DFT results

Q: What does r2SCAN on r2SCAN+rVV10 geometries give for a (0001) slab in vacuum with 7 cation layers cleaved from bulk wurtzite AlN (space group P6_3mc) (2×2 supercell, 3 × (OH⁻ on the +P face, H⁺ on the −P face), 1 Lu_Al per 33 Å² cell in the outermost +P cation layer) (remark: the same calculation in r2SCAN+rVV10 missed its lab check; includes a lasting rearrangement of the host)?
A: The E_seg(Lu) vs. slab center, negative means segregation is favored is -3.095 eV per Lu.

Q: What does DD-PBE0 on HSE06 geometries give for the Si_Al–O_i pair in α-Al2O3 (charge 0, spin 1/2, about C1 symmetry, nucleus: Si with 6 O at 1.70 to 1.95 Å, part of the defect, 3.72 Å from the atom with the most spin) (remark: this charge is never the stable one; the isotropic part lacks core polarization)?
A: The A_iso(²⁹Si) is -12.3 MHz and the ²⁹Si anisotropic HFCC A_aniso (A∥ = A_iso + 2A_aniso) is -1.14 MHz.

Q: What does r2SCAN+rVV10 give for a surface N atom (bonded to 2 H and Si, and to Al of the adsorbate; donating 2 H bonds to N; 0.1 Å above the adsorbate-free surface's top heavy atom) beside intact adsorbed AlMe2Cl on β-Si3N4(10-10) with 4.5 NH2 and 4.5 NH per nm² (coverage 0.76 per nm²)?
A: The interatomic distance between bonded N and H atoms is 1.03 Å, the interatomic distance between bonded N and Si atoms is 1.79 Å, the N–Al(ads) bond length is 1.99 Å and the shortest H···N distance as hydrogen-bond donor is 1.93 Å.

Task: estimate the r2SCAN ΔSCF on r2SCAN+rVV10 geometries result for a Si atom (in SiH; bonded to H, and to 4 W of the surface) of the adsorbed product of the step SiH3* → SiH2* + H* (earlier: SiH4 dissociates at its bond to H) on W(110) (clean surface) (coverage = 0.88/nm2) (remark: its lab check passed, but had no case like this; the product may have lower forms).
Answer: Si 2p3/2 binding energy (referenced to the Fermi level, calibrated to one measured line) 99.24 eV

Task: estimate the RPBE//rev-vdW-DF2 result for the reaction Al(Me-amd)* → Al* + Me-amd* on Al/Cu-terminated η2-CuAl(001) (axes b < c < a) (Me-amd: N,N'-dimethylacetamidinate) (remark: this method puts whole depositions too far uphill).
Answer: reaction energy for separately adsorbed reactants and products -0.84 eV

Task: estimate the B2GP-PLYP-D3(BJ)//ωB97X-D3(BJ) result for the gas-phase dissociative ionization e⁻ + NbCl4(NEtMe) → NbCl4⁺ + NEtMe + 2 e⁻ (remark: not checked against measurements).
Answer: thermodynamic threshold (T = 0 K) 10.39 eV

Task: estimate the r2SCAN+rVV10 on rescaled rev-vdW-DF2 geometries result for substitutional Pd at the Mo site 1.2 Å below the Si-terminated (10-11) surface of hexagonal MoSi2 (remark: the same calculation in rev-vdW-DF2 missed its lab check on pure metals).
Answer: substitution energy E_sub (Pd on the Mo site, elemental solid reference states) 0.61 eV and E_segr from a like site at 4.6 Å depth to this site (negative if exothermic) -0.93 eV

Task: estimate the r2SCAN meta-GGA result for Pca2₁ Hf0.5Zr0.5O2 with 6.25% Mg on cation sites, compensated by vacancies on 3.12% of O sites (film orientation (111), -2% biaxial strain, Hf15Zr15Mg2O62 simulation cell, one quasi-random structure) (remark: not checked against measurements).
Answer: mean static k value at fixed strain 23.4, low-frequency dielectric constant along the growth direction at constant strain 25.3, average ion-clamped dielectric constant ε∞ 4.73, ε11^S (static, a = long axis) 19.2, εb at fixed strain (static) 23.3 and εcc(0) at fixed strain, c being the polar axis 27.5

Q: What does r2SCAN meta-GGA give for a Ga atom (with a share of the trapped electrons; neighbours O at 1.87, 1.96 and 2.02 Å; nearest metal Ga at 2.53 Å; 5.79 Å from the defect) at interstitial H (charge -1; as a hydroxyl; nearest metals Ga at 2.5 Å, Ga at 2.5 Å, Ga at 2.7 Å, Ga at 2.9 Å and Ga at 3.1 Å) in amorphous Ga2O3 (remark: not checked against measurements; a learned potential made the glass; metals trap two of the electrons; without the cell's charged background, about 0.2 eV higher per unit of positive charge; with the core hole its sign may differ)?
A: The initial-state chemical shift of the Ga 1s binding energy from its mean in the defect-free film is -0.12 eV and the defect-induced initial-state shift in the Ga 1s binding energy of the same atom is -0.27 eV.

Task: estimate the r2SCAN+rVV10 result for one H2O molecule in amorphous CaMgSi2O6 (at one cell's lowest site, centred 2.2 Å from the nearest atom of the undisturbed glass, closest contact H to O 1.43 Å) (remark: not checked against measurements; a learned potential made the glass; for the intact gas, which may also react with the glass).
Answer: E_sol (vs. free gas, < 0 if bound) -1.07 eV and zero-point correction to the dissolution energy 0.11 eV

Q: What does PBEsol ΔSCF on r2SCAN+rVV10 geometries give for a surface Hf atom (bonded to 5 O and F, and to F of the adsorbate; 3.1 Å below the adsorbate-free surface's top heavy atom) beside intact adsorbed BF3 on amorphous HfO2 with a surface fluorine density of 6.7 nm⁻² (coverage = 0.84/nm2) (remark: its lab check passed, but had no case like this; one small patch, and a learned potential made the glass; the surface is metastable, as it has a lower form; less sure for a transition metal in a compound)?
A: The XPS chemical shift of Hf 4f7/2 from the substrate component is 0.84 eV.

Q: What does DD-RSH-CAM give for vanadium (V, which isn't a vacancy) on Pb's site in Pb2ZrTiO6 (R3m) (on the 3a site with 9 O neighbours at a mean 2.77 Å) (remark: less sure for a partly filled d or f shell; the carriers may be the host's own; a charge may not be stable; this method missed its lab check)?
A: The (0/-) level relative to the valence band maximum is 3.15 eV, the (0/-) level's depth below the conduction band minimum is 1.26 eV, the (-/3-) level relative to the valence band maximum is 3.65 eV and the (-/3-) level's depth below the conduction band minimum is 0.77 eV.